Within r2SCAN+rVV10, the ligand transfer F* + AlCl3 → Cl* + AlFCl2, which hands Cl to a top Hf atom (originally bonded to 6 F) on HfF4(100) (1.52 nm² cell) is found to have a Cl-Hf separation at the saddle point (bond formed in the reaction) of 2.52 Å, an Al-F separation at the saddle point (bond formed in the reaction) of 2.34 Å, an aluminum-chlorine distance in the transition-state geometry, for the bond that breaks of 2.33 Å, a fluorine-hafnium distance in the transition-state geometry, for the bond that breaks of 1.97 Å and a lower bound on the barrier's imaginary frequency along the reaction coordinate at the transition state of 74 cm^-1.
Within PBEsol ΔSCF on r2SCAN+rVV10 geometries, a C atom (bonded to 3 H and C; one of 2 alike) of intact adsorbed AlMe2(OiPr) on Si(100)-(2×1) with two F atoms per dimer, one at each end (coverage 0.85 per nm²) (remark: its lab check passed, but had no case like this; at best metastable, as a reacted form is lower) is found to have a BE(C 1s) relative to E_vac of the surface prior to adsorption (single-line experimental calibration) of 290.77 eV.
GaSb (F-43m) with Ge on 6.25% of the Ga sites (1.1×10²¹ cm⁻³) (periodic array of neutral dopants, at the undoped r2SCAN+rVV10 lattice, no spin-orbit coupling) was studied in LAK on r2SCAN geometries (remark: the same calculation in HSE06 missed its lab check), where its calculated Δ(E_C − E_V) of the pristine host with the same density n of jellium-compensated electrons equals -0.008 eV.
Within r²SCAN, an O atom (bonded to 1 Ga and 3 Zn; 3.00 Å from the defect) at an O vacancy (charge 0; the missing O was bonded to 3 Zn; nearest metals Zn at 1.6 Å, Zn at 1.7 Å, Zn at 2.1 Å, Zn at 3.0 Å and Zn at 3.0 Å) in In-Ga-Zn oxide (amorphous, 1:1:4 metal atomic ratio) (remark: not checked against measurements; a learned potential made the glass; with the core hole its sign may differ) is found to have an O 1s binding energy shift in the initial-state approximation, relative to the O mean in the pristine film of -0.03 eV and an O 1s binding energy shift without final-state effects, relative to the same atom in the absence of the defect of 0.06 eV.
Within r2SCAN-D4/SMD//B3LYP-D4, the aqueous cleavage of the Si-O bond of Si(CH3)2(OH)-OSi(OH)3 (a cluster model of a low-k organosilicate) by H2F3⁻ (3 further explicit waters, etchant at 1 mol/L, an alternative to the lowest path found, associative path) (remark: this method missed its lab check) is found to have an effective activation Gibbs energy at 25 °C (maximum rise above the lowest preceding minimum, reactants included) of 77.3 kJ/mol.
the first transition state in the aqueous oxidation of the Ge-Sn bond of Ge(OH)3-SnH3 (a cluster model of GeSn) by peracetic acid (3 further explicit waters, etchant at 1 mol/L, multistep oxidation; at this point: Ge-O forms) was studied in B3LYP-D4/C-PCM (remark: a structure keeps a stray imaginary mode), where its internuclear distance of the scissile Ge–Sn bond to the leaving group equals 2.634 Å, its unsigned wavenumber of the imaginary mode equals 44 cm^-1, its Ge-O distance (forming bond) equals 3.035 Å and its angle between the incoming and leaving groups at the reaction center equals 89 °.
Within PBEsol on rescaled r2SCAN geometries, the bound N–vacancy pair, with the vacancy on the Mo site, in Mo₂C (Pbcn) (N next to 5 Mo, host C displaced off the lattice sites) (remark: not checked against measurements; the lowest interstitial has a host atom off its site, which may take a high barrier to reach; in the undisturbed crystal it would dissolve less, bind to vacancies more strongly and perhaps move faster) is found to have a binding energy E_b between the vacancy and the N interstitial (zero-point vibrations omitted, positive if binding is favourable) of 1.01 eV and a trapping energy of interstitial nitrogen at the vacancy (positive if trapping is favourable, including r2SCAN zero-point energy) of 1.01 eV.
F on O's site next to Hf on Ge's site in alpha-quartz GeO2 (P3121) (charge 0, spin 1/2, about C1 symmetry, nucleus: O with 2 Ge at 1.74 to 1.75 Å, 1.75 Å from the atom with the most spin) was studied in HSE (remark: this charge is never the stable one), where its principal component of A(¹⁷O) with the smallest absolute value equals -18.5 MHz, its ¹⁷O principal hyperfine coupling constant (middle by magnitude) equals -19.4 MHz, its principal component of A(¹⁷O) with the largest absolute value equals -62.0 MHz and its A_iso^core(¹⁷O) equals 11.3 MHz.
Within optB86b-vdW on r2SCAN geometries, In on N's site in Ta4N3 (I4/mmm) (vacancy-ordered rock-salt structure, the lowest of the inequivalent sites) (remark: not checked against measurements) is found to have an E_sol(In) vs. bulk In and N₂ of 10.45 eV.
The Cl_As defect in zincblende GaAs (charge +2) was studied in HSE06 (partly with r2SCAN force constants) + T-matrix (remark: not checked against measurements; the defect's scattering is probably a little low; a charged defect's resonance can depend on the cell's size; rough, as a distortion around the defect is nearly unstable), where its f_res,min from the phonon scattering phase shifts, sharp or broad resonance equals 1.4 THz.
Rh adatom on Si-terminated RhSi(011) (MnP type, b < a < c setting) with 7.6 Cl nm⁻² preadsorbed (1.58 nm² cell) was studied in rev-vdW-DF2 (remark: the surface itself rearranges), where its adsorbate net charge from Bader charge analysis equals -0.33 e, its work function shift upon adsorption equals 0.01 eV and its maximum harmonic vibrational wavenumber of the adsorbate equals 233 cm^-1.
The Rh_Mg defect in MgO (Fm-3m) (in its lowest form at each charge) was studied in HSE (remark: the supercell may bias an open shell's anisotropy; not checked against measurements), where its ΔE_f (q = 0) at a hydrostatic volume change ΔV/V_0 = -1.5% equals 59 meV, its ΔE_f (q = 0) at a hydrostatic volume change ΔV/V_0 = +1.5% equals -56 meV, its E_f(ε) − E_f(0) for charge state q = 0, biaxial strain ε = -2% in the (001) plane, most favorable orientation equals -45 meV, its E_f(ε) − E_f(0) for charge state q = 0, biaxial strain ε = +2% in the (001) plane, most favorable orientation equals -176 meV, its change in defect formation energy at -1% strain under uniaxial stress along [110] for charge state 0, most favorable orientation equals -15 meV and its change in defect formation energy at +1% strain under uniaxial stress along [110] for charge state 0, most favorable orientation equals -46 meV.
Within r²SCAN, P substituting for Ti at the coincidence interface of C54 TiSi₂(001) with N-terminated TiN(111) (substituting for Ti 1.5 Å from the interface plane, one solute atom per 1.38 nm², matched at 7:19 surface cells, rotated by 4.2°, TiN strained by -3.1% and -3.6%, with a the shortest axis and c the longest) (remark: not checked against measurements; an idealized interface, with no sites tried inside the TiN; the solute relaxes over 1 Å off that site) is found to have an impurity segregation energy with respect to a substitutional lattice site in bulk TiSi₂ (negative if bound) of -1.88 eV.
Within r²SCAN, HfSi2 (Cmcm) (C49 structure, axes c < a < b, in tension along [100], other stresses relaxed) (remark: past the first instability in r2SCAN) is found to have an ε_trans along [010] at ε_axial = +12.5% of -3.2 %, an ε_trans along [010] at ε_axial = +15% of -3.8 %, an ε_trans along [010] at ε_axial = +17.5% of -4.6 %, an ε_trans along [010] at ε_axial = +20% of -5.6 %, an ε_trans along [010] at ε_axial = +22.5% of -7.1 % and an ε_trans along [010] at ε_axial = +23.8% of -8.1 %.
gaseous Mo(SiH3)F5 (name: pentafluoro(silyl)molybdenum) was studied in binary-encounter-Bethe (BEB) theory on G0W0 levels//ωB97X-D3(BJ) (remark: not checked against measurements), where its total electron-impact ionization cross section at 12 eV equals 0.0971 Å², its total electron-impact ionization cross section at 15 eV equals 0.561 Å², its total electron-impact ionization cross section at 20 eV equals 3.05 Å², its total electron-impact ionization cross section at 30 eV equals 7.63 Å², its total electron-impact ionization cross section at 50 eV equals 12.0 Å² and its total electron-impact ionization cross section at 70 eV equals 13.6 Å².
Within transition-state theory on RPBE with r2SCAN+rVV10's prefactor, a single Cu adatom on Al(111) with Ge in a quarter of its top layer (remark: not checked against measurements; the adatom is metastable, as it's lower once it enters or rearranges the surface; the added element's arrangement is assumed; only a scale, as the barrier is under 3 kT) is found to have an adatom-surface atom exchange rate per path at 250 °C of 1.5e+11 s⁻¹ and an adatom-surface atom exchange rate per path at 400 °C of 2.8e+11 s⁻¹.
TiI₄* + SiI₃* → TiI₃* + SiI₄* over Si-terminated C49 TiSi₂(021), with the axes ordered a < c < b was studied in rev-vdW-DF2 (remark: this method puts whole depositions too far uphill; the surface itself rearranges; an adsorbate has partly split), where its Δ_rE for separately adsorbed species equals 1.29 eV.
Within G0W0@ωB97X-D3(BJ)//ωB97X-D3(BJ), gaseous tBu-amd (name: the neutral radical of the N,N'-di-tert-butylacetamidinato ligand) (remark: not checked against measurements) is found to have a vertical ionization energy from occupied level 25 (counted from the HOMO, degenerate levels as one) of 22.1 eV, a vertical ionization energy from occupied level 26 (counted from the HOMO, degenerate levels as one) of 22.7 eV, a vertical ionization energy from occupied level 27 (counted from the HOMO, degenerate levels as one) of 23.1 eV, a vertical ionization energy from occupied level 28 (counted from the HOMO, degenerate levels as one) of 23.9 eV, a vertical ionization energy from occupied level 29 (counted from the HOMO, degenerate levels as one) of 25.2 eV and a vertical ionization energy from occupied level 30 (counted from the HOMO, degenerate levels as one) of 26.8 eV.
P_S in free-standing monolayer 2H-MoS₂ under 2% biaxial tensile strain was studied in HSE (remark: a lower bound, as the guest's own compounds aren't counted; not checked against measurements), where its formation energy in the neutral charge state in the Mo-rich limit, with P referenced to black P equals 0.49 eV and its formation energy in the neutral charge state in the S-rich limit, with P referenced to black P equals 1.93 eV.
Within r2SCAN+rVV10, one H2O molecule in amorphous phase of As₂Se₃ (at one cell's bottleneck, centred 1.99 Å from the nearest atom of the undisturbed glass, closest contact H to Se 2.32 Å, at the transition state) (remark: a learned potential made the glass; one of the path's saddles is unconfirmed, so the barrier may be too low; a lower path may be missing) is found to have a highest harmonic frequency from the guest-only partial Hessian of 3670 cm^-1, a 2nd largest harmonic wavenumber of the guest species with the host immobilized of 3570 cm^-1, a 3rd highest guest harmonic frequency in the frozen-host approximation of 1590 cm^-1, a 4th highest harmonic vibrational wavenumber of the guest in the rigid glass of 430 cm^-1, a 5th highest harmonic vibrational wavenumber of the guest in the rigid glass of 370 cm^-1 and a 6th highest harmonic vibrational wavenumber of the guest in the rigid glass of 300 cm^-1.
Within transition-state theory with Eckart tunneling on r2SCAN-D4//ωB97X-D3(BJ), the gas-phase protolysis Ru(CH2CHCH2)2(cod) + N2H4 → Ru(CH2CHCH2)(NH2NH)(cod) + CH3CHCH2 (cod: 1,5-cyclooctadiene) (remark: the same calculation in ωB97M-V missed its lab check on rates; a far lower saddle may exist) is found to have a log10 k_HPL at 100 °C (k in cm³/molecule/s) of -23.5, a log10 k_HPL at 200 °C (k in cm³/molecule/s) of -21.7, a log10 k_HPL at 300 °C (k in cm³/molecule/s) of -20.4 and a log10 k_HPL at 400 °C (k in cm³/molecule/s) of -19.5.
Pb at the Σ9 (114)[1-10] symmetric tilt grain boundary in bcc Mo (one solute atom per 0.84 nm²) was studied in r²SCAN (remark: this method missed its lab check), where its energy change on moving the solute from a substitutional site in bulk Mo to the most stable segregation site equals -1.90 eV.
Within harmonic transition-state theory on r2SCAN+rVV10//rev-vdW-DF2, the dissociation of Ru(cyclo[CH₂CHCHCHCHCH])(CO)₃* into Ru(CO)₃* and cyclo[CH₂CHCHCHCHCH]* on Al/Ru-terminated RuAl(110) (remark: the same calculation in rev-vdW-DF2 missed its lab check on barriers; a ligand is bound by another atom than usual; an earlier saddle may be higher; the slab's lower magnetic state isn't used) is found to have a log10(k_1/s⁻¹), forward step, T = 200 °C of 9.3, a log10(k_1/s⁻¹), forward step, T = 300 °C of 10.1 and a log10(k_1/s⁻¹), forward step, T = 400 °C of 10.7.
Within HSE06 on r2SCAN geometries, a Zn atom (bonded to 6 O; 3.66 Å from the defect) at two interstitial H from a split H2 (charge 0; as one H on metal and a hydroxyl; the metals nearest to either H are Zn at 1.7 Å, In at 2.1 Å, Zn at 2.5 Å, Zn at 2.5 Å and In at 2.7 Å) in amorphous InGaZnO₄ quenched at 270 K/ps (remark: such values missed their lab check; a learned potential made the glass) is found to have a zinc-67 quadrupolar coupling C_Q of 12.0 MHz.